DFT results

Calculations on AgZnGaTe3 [C2221] (temperature: 300) with DFT-r2SCAN yield a phonon thermal conductivity κ<sub>ph</sub> in the direction where it is highest, from the Boltzmann equation with r2SCAN at 300 K of 3.10 W m-1 K-1, an isotope-pure κ<sub>ph</sub> at T = 300 K, averaged over directions (BTE, r2SCAN) of 2.79 W m-1 K-1, a four-phonon contribution to the total scattering rate of heat-carrying phonons at 300 K (BTE, r2SCAN) of 20.9 %, a phonon mean free path at 50% cumulative lattice thermal conductivity at 300 K (BTE, r2SCAN) of 112.9 nm, a lattice contribution to the thermal conductivity along a at 300 K (Boltzmann transport, r2SCAN functional) of 2.33 W m-1 K-1 and a lattice thermal conductivity along the b axis at 300 K (BTE, r2SCAN) of 2.87 W m-1 K-1.

With DFT-r2SCAN, we obtain for MgZn<sub>2</sub>Se<sub>3</sub> [Cc] a phonon thermal conductivity κ<sub>ph</sub> in the direction where it is highest, from the Boltzmann equation with r2SCAN at 300 K of 12.22 W m-1 K-1.

Calculations on ScGa(BO<sub>3</sub>)<sub>2</sub> [R-3] with DFT-r2SCAN yield a phonon thermal conductivity κ<sub>ph</sub> in the direction where it is highest, from the Boltzmann equation with r2SCAN at 300 K of 15.19 W m-1 K-1.

Calculations on thortveitite (Sc<sub>2</sub>Si<sub>2</sub>O<sub>7</sub>) [C2/m] with DFT-r2SCAN yield a phonon thermal conductivity κ<sub>ph</sub> in the direction where it is highest, from the Boltzmann equation with r2SCAN at 300 K of 10.33 W m-1 K-1.

With r2SCAN+rVV10, we obtain for Mg2TeS [I-42d] a phonon thermal conductivity κ<sub>ph</sub> in the direction where it is highest, from the Boltzmann equation with r2SCAN at 300 K of 8.57 W m-1 K-1 and a κ<sub>L</sub> enhancement of the isotopically pure crystal over natural abundance at 300 K in r2SCAN with van der Waals interactions of 3.9 %.

With r2SCAN+rVV10, we obtain for AgCd<sub>2</sub>InS<sub>4</sub> [Cm] a phonon thermal conductivity κ<sub>ph</sub> in the direction where it is highest, from the Boltzmann equation with r2SCAN at 300 K of 1.50 W m-1 K-1.

Calculations on ScNbNi<sub>2</sub>Sn<sub>2</sub> [I-42d] (temperature: 300, grain: 20) with r2SCAN+rVV10 yield a phonon thermal conductivity κ<sub>ph</sub> in the direction where it is highest, from the Boltzmann equation with r2SCAN at 300 K of 13.38 W m-1 K-1, an isotope-pure κ<sub>ph</sub> at T = 300 K, averaged over directions (BTE, r2SCAN) of 13.52 W m-1 K-1, a four-phonon contribution to the total scattering rate of heat-carrying phonons at 300 K (BTE, r2SCAN) of 2.0 %, a phonon mean free path at 50% cumulative lattice thermal conductivity at 300 K (BTE, r2SCAN) of 72.2 nm, a lattice contribution to the thermal conductivity along a at 300 K (Boltzmann transport, r2SCAN functional) of 13.38 W m-1 K-1 and a lattice thermal conductivity along the b axis at 300 K (BTE, r2SCAN) of 13.38 W m-1 K-1.

With DFT-r2SCAN, we obtain for SrB<sub>2</sub>O<sub>4</sub> [Pbcn] a phonon thermal conductivity κ<sub>ph</sub> in the direction where it is highest, from the Boltzmann equation with r2SCAN at 300 K of 9.22 W m-1 K-1.

Calculations on Na<sub>2</sub>ZnSnO<sub>4</sub> [P2/m] with DFT-r2SCAN yield a phonon thermal conductivity κ<sub>ph</sub> in the direction where it is highest, from the Boltzmann equation with r2SCAN at 300 K of 7.69 W m-1 K-1.

With DFT-r2SCAN, we obtain for Sn7GeO16 [Immm] a phonon thermal conductivity κ<sub>ph</sub> in the direction where it is highest, from the Boltzmann equation with r2SCAN at 300 K of 29.01 W m-1 K-1.

Calculations on CdZnTeS [R3m] with DFT-r2SCAN yield a phonon thermal conductivity κ<sub>ph</sub> in the direction where it is highest, from the Boltzmann equation with r2SCAN at 300 K of 11.22 W m-1 K-1.

Calculations on CuMg2GaSe4 [I-42m] with DFT-r2SCAN yield a phonon thermal conductivity κ<sub>ph</sub> in the direction where it is highest, from the Boltzmann equation with r2SCAN at 300 K of 6.01 W m-1 K-1.

Calculations on Hf<sub>2</sub>(CN<sub>2</sub>)N<sub>2</sub> [P-3m1] with DFT-r2SCAN yield a phonon thermal conductivity κ<sub>ph</sub> in the direction where it is highest, from the Boltzmann equation with r2SCAN at 300 K of 3.79 W m-1 K-1.

With DFT-r2SCAN, we obtain for Ga2GeO5 [P-1] (temperature: 300) a phonon thermal conductivity κ<sub>ph</sub> in the direction where it is highest, from the Boltzmann equation with r2SCAN at 300 K of 11.47 W m-1 K-1, an isotope-pure κ<sub>ph</sub> at T = 300 K, averaged over directions (BTE, r2SCAN) of 9.76 W m-1 K-1, a four-phonon contribution to the total scattering rate of heat-carrying phonons at 300 K (BTE, r2SCAN) of 4.0 %, a phonon mean free path at 50% cumulative lattice thermal conductivity at 300 K (BTE, r2SCAN) of 94.2 nm, a lattice contribution to the thermal conductivity along a at 300 K (Boltzmann transport, r2SCAN functional) of 10.36 W m-1 K-1 and a lattice thermal conductivity along the b axis at 300 K (BTE, r2SCAN) of 8.55 W m-1 K-1.

Calculations on SrTe2 [I4/mcm] with DFT-r2SCAN yield a phonon thermal conductivity κ<sub>ph</sub> in the direction where it is highest, from the Boltzmann equation with r2SCAN at 300 K of 1.78 W m-1 K-1 and a r2SCAN isotope effect P = (κ<sub>pure</sub> − κ<sub>nat</sub>)/κ<sub>nat</sub> on the lattice thermal conductivity at 300 K of 1.0 %.

With DFT-r2SCAN, we obtain for BeGeSbP [Cc] (temperature: 300, grain: 2) a phonon thermal conductivity κ<sub>ph</sub> in the direction where it is highest, from the Boltzmann equation with r2SCAN at 300 K of 33.82 W m-1 K-1, an isotope-pure κ<sub>ph</sub> at T = 300 K, averaged over directions (BTE, r2SCAN) of 34.11 W m-1 K-1, a four-phonon contribution to the total scattering rate of heat-carrying phonons at 300 K (BTE, r2SCAN) of 5.8 %, a phonon mean free path at 50% cumulative lattice thermal conductivity at 300 K (BTE, r2SCAN) of 407.5 nm, a lattice contribution to the thermal conductivity along a at 300 K (Boltzmann transport, r2SCAN functional) of 32.19 W m-1 K-1 and a lattice thermal conductivity along the b axis at 300 K (BTE, r2SCAN) of 30.89 W m-1 K-1.

With DFT-r2SCAN, we obtain for CuBS<sub>2</sub> [I-42d] a phonon thermal conductivity κ<sub>ph</sub> in the direction where it is highest, from the Boltzmann equation with r2SCAN at 300 K of 12.84 W m-1 K-1.

With DFT-r2SCAN, we obtain for BaZnTe2O7 [Ama2] a phonon thermal conductivity κ<sub>ph</sub> in the direction where it is highest, from the Boltzmann equation with r2SCAN at 300 K of 4.56 W m-1 K-1.

Calculations on Mg<sub>2</sub>SeS [R3m] with r2SCAN+rVV10 yield a phonon thermal conductivity κ<sub>ph</sub> in the direction where it is highest, from the Boltzmann equation with r2SCAN at 300 K of 21.49 W m-1 K-1.

Calculations on ZrW<sub>2</sub>O<sub>8</sub> [C2/m] with r2SCAN+rVV10 yield a phonon thermal conductivity κ<sub>ph</sub> in the direction where it is highest, from the Boltzmann equation with r2SCAN at 300 K of 4.31 W m-1 K-1.

With r2SCAN+rVV10, we obtain for BaCu<sub>2</sub>Te<sub>2</sub> [Pnma] a phonon thermal conductivity κ<sub>ph</sub> in the direction where it is highest, from the Boltzmann equation with r2SCAN at 300 K of 0.61 W m-1 K-1.

Calculations on Cs<sub>2</sub>SnTe<sub>5</sub> [I4/mcm] with r2SCAN+rVV10 yield a phonon thermal conductivity κ<sub>ph</sub> in the direction where it is highest, from the Boltzmann equation with r2SCAN at 300 K of 0.86 W m-1 K-1.

Calculations on HgZnS2 [P3m1] with DFT-r2SCAN yield a phonon thermal conductivity κ<sub>ph</sub> in the direction where it is highest, from the Boltzmann equation with r2SCAN at 300 K of 2.30 W m-1 K-1.

With r2SCAN+rVV10, we obtain for Na<sub>2</sub>PtS<sub>2</sub> [Cmc2<sub>1</sub>] a phonon thermal conductivity κ<sub>ph</sub> in the direction where it is highest, from the Boltzmann equation with r2SCAN at 300 K of 7.16 W m-1 K-1.

Calculations on BaBS3 [P21/c] (temperature: 300) with DFT-r2SCAN yield a phonon thermal conductivity κ<sub>ph</sub> in the direction where it is highest, from the Boltzmann equation with r2SCAN at 300 K of 1.08 W m-1 K-1, an isotope-pure κ<sub>ph</sub> at T = 300 K, averaged over directions (BTE, r2SCAN) of 0.80 W m-1 K-1, a four-phonon contribution to the total scattering rate of heat-carrying phonons at 300 K (BTE, r2SCAN) of 19.0 %, a phonon mean free path at 50% cumulative lattice thermal conductivity at 300 K (BTE, r2SCAN) of 13.7 nm, a lattice contribution to the thermal conductivity along a at 300 K (Boltzmann transport, r2SCAN functional) of 0.87 W m-1 K-1 and a lattice thermal conductivity along the b axis at 300 K (BTE, r2SCAN) of 0.70 W m-1 K-1.

With DFT-r2SCAN, we obtain for La3ScO6 [Ia-3] (temperature: 300) a phonon thermal conductivity κ<sub>ph</sub> in the direction where it is highest, from the Boltzmann equation with r2SCAN at 300 K of 2.64 W m-1 K-1, an isotope-pure κ<sub>ph</sub> at T = 300 K, averaged over directions (BTE, r2SCAN) of 2.66 W m-1 K-1, a four-phonon contribution to the total scattering rate of heat-carrying phonons at 300 K (BTE, r2SCAN) of 3.7 %, a phonon mean free path at 50% cumulative lattice thermal conductivity at 300 K (BTE, r2SCAN) of 29.9 nm, a lattice contribution to the thermal conductivity along a at 300 K (Boltzmann transport, r2SCAN functional) of 2.64 W m-1 K-1 and a lattice thermal conductivity along the b axis at 300 K (BTE, r2SCAN) of 2.64 W m-1 K-1.

Calculations on Zn2TeS [I-42d] (temperature: 300) with DFT-r2SCAN yield a phonon thermal conductivity κ<sub>ph</sub> in the direction where it is highest, from the Boltzmann equation with r2SCAN at 300 K of 14.51 W m-1 K-1, an isotope-pure κ<sub>ph</sub> at T = 300 K, averaged over directions (BTE, r2SCAN) of 15.26 W m-1 K-1, a four-phonon contribution to the total scattering rate of heat-carrying phonons at 300 K (BTE, r2SCAN) of 18.9 %, a phonon mean free path at 50% cumulative lattice thermal conductivity at 300 K (BTE, r2SCAN) of 223.6 nm, a lattice contribution to the thermal conductivity along a at 300 K (Boltzmann transport, r2SCAN functional) of 14.19 W m-1 K-1 and a lattice thermal conductivity along the b axis at 300 K (BTE, r2SCAN) of 14.19 W m-1 K-1.

Calculations on KVO<sub>2</sub>(TeO<sub>4</sub>)·H<sub>2</sub>O [P2<sub>1</sub>/c] with DFT-r2SCAN yield a phonon thermal conductivity κ<sub>ph</sub> in the direction where it is highest, from the Boltzmann equation with r2SCAN at 300 K of 1.48 W m-1 K-1.

With DFT-r2SCAN, we obtain for Mg<sub>3</sub>WN<sub>4</sub> [Pmn2<sub>1</sub>] a phonon thermal conductivity κ<sub>ph</sub> in the direction where it is highest, from the Boltzmann equation with r2SCAN at 300 K of 41.82 W m-1 K-1.

Calculations on MgAlCrS<sub>4</sub> [Pnma] (temperature: 300) with r2SCAN+rVV10 (remark: without scattering by spins) yield a phonon thermal conductivity κ<sub>ph</sub> in the direction where it is highest, from the Boltzmann equation with r2SCAN at 300 K of 9.89 W m-1 K-1, an isotope-pure κ<sub>ph</sub> at T = 300 K, averaged over directions (BTE, r2SCAN) of 8.23 W m-1 K-1, a lattice contribution to the thermal conductivity along a at 300 K (Boltzmann transport, r2SCAN functional) of 5.25 W m-1 K-1, a lattice thermal conductivity along the b axis at 300 K (BTE, r2SCAN) of 9.20 W m-1 K-1 and a lattice thermal conductivity along the c axis at 300 K (BTE, r2SCAN) of 9.89 W m-1 K-1.

With DFT-r2SCAN, we obtain for MgHg<sub>2</sub>CdTe<sub>4</sub> [I-4] (temperature: 300) a phonon thermal conductivity κ<sub>ph</sub> in the direction where it is highest, from the Boltzmann equation with r2SCAN at 300 K of 0.76 W m-1 K-1, an isotope-pure κ<sub>ph</sub> at T = 300 K, averaged over directions (BTE, r2SCAN) of 0.71 W m-1 K-1, a four-phonon contribution to the total scattering rate of heat-carrying phonons at 300 K (BTE, r2SCAN) of 33.6 %, a phonon mean free path at 50% cumulative lattice thermal conductivity at 300 K (BTE, r2SCAN) of 50.7 nm, a lattice contribution to the thermal conductivity along a at 300 K (Boltzmann transport, r2SCAN functional) of 0.69 W m-1 K-1 and a lattice thermal conductivity along the b axis at 300 K (BTE, r2SCAN) of 0.69 W m-1 K-1.

Calculations on Mg<sub>2</sub>Sn<sub>2</sub>As<sub>3</sub>P [C2] with DFT-r2SCAN yield a phonon thermal conductivity κ<sub>ph</sub> in the direction where it is highest, from the Boltzmann equation with r2SCAN at 300 K of 14.13 W m-1 K-1.